one Zn atom filling a single Mo vacancy 4.1 Å beneath the Si-terminated (110) facet of Mo3Si / r2SCAN+rVV10 on rescaled rev-vdW-DF2 geometries (remark: the same calculation in rev-vdW-DF2 missed its lab check on pure metals) / Zn-for-Mo substitution energy vs. solid zinc and molybdenum 1.72 eV
one Ta atom filling a single Nb vacancy 4.1 Å beneath the Si-terminated (10-12) facet of NbSi2 / rev-vdW-DF2 (remark: this method missed its lab check on pure metals) / Ta-for-Nb substitution energy vs. solid tantalum and niobium 0.22 eV
one As dopant at a first-layer Pt lattice site of the Pt(111) slab / RPBE on rescaled rev-vdW-DF2 geometries (remark: the same calculation in rev-vdW-DF2 missed its lab check on pure metals) / substitution energy E_sub with AsH3 gas minus 3/2 H2 as the As reservoir and solid Pt as the Pt reservoir -1.14 eV / E_segr from a like site at 4.6 Å depth to this site (negative if exothermic) -0.69 eV
one Pt dopant at a first-layer Rh lattice site of the Rh(110) slab / rev-vdW-DF2 (remark: this method missed its lab check on pure metals; run without spin, though it may be magnetic) / Pt-for-Rh substitution energy vs. solid platinum and rhodium -0.34 eV / E_segr from a like site at 5.2 Å depth to this site (negative if exothermic) -0.31 eV
one Hf atom filling a single Co vacancy 3.8 Å beneath the Si-terminated (111) facet of CoSi2, hafnium relaxes away from the ideal site / RPBE on rescaled rev-vdW-DF2 geometries (remark: the same calculation in rev-vdW-DF2 missed its lab check on pure metals; the thin clean slab is slightly more stable with its upper planes slid; a host atom moved far off its site) / formation energy of substitutional Hf on the Co site, referenced to solid Hf and ferromagnetic solid Co 1.86 eV
S substituting for one Al atom in the top layer of Al/Ni-terminated NiAl(110), sulfur relaxes away from the ideal site / rev-vdW-DF2 (remark: this method missed its lab check on pure metals) / substitution energy of S for Al (S referenced to gas-phase H2S minus H2, Al to solid Al) 0.54 eV / E_segr from a like site at 4.2 Å depth to this site (negative if exothermic) -1.72 eV
Ni-doped Cu(111) (one substitutional dopant, site 2.1 Å below the surface) / rev-vdW-DF2 (remark: this method missed its lab check on pure metals) / substitution energy relative to bulk Cu and ferromagnetic bulk Ni -0.01 eV / E_segr from a like site at 4.1 Å depth to this site (negative if exothermic) 0.06 eV
CoSi(100) slab with one C atom substituted at the Co site 3.0 Å below its Co/Si-terminated surface, carbon relaxes away from the ideal site / r2SCAN+rVV10 on rescaled rev-vdW-DF2 geometries (remark: the same calculation in rev-vdW-DF2 missed its lab check on pure metals; the slab may have a lower magnetic state; the clean slab may be magnetic; metastable, as the impurity lies lower away from the site) / reaction energy for replacing one Co with C, consuming CH4(g) and forming 2 H2(g) and ferromagnetic Co(s) 4.60 eV